{"compound": "Ru3Ge2", "space_group": "P-3m1", "method": "optB88-vdW", "cell volume per atom [Å³ per atom]": 16}